formula  space group  theory  result
Sc3ZrSb2  #139  PBEsol  E_f -0.82 eV/atom
Pd5TlAs  #123  r2SCAN  solar absorptance αs (flat surface) 37 %; −ε′/ε″ (633 nm) 0.27; reflectivity at 633 nm 64 %; luminous transmittance in daylight (10 nm film) 21 %
FrUNbO6  #76  r2SCAN  E_f -3.00 eV/atom
LiTlCdO3  Pmn21  r2SCAN  volume 12.4 Å^3/atom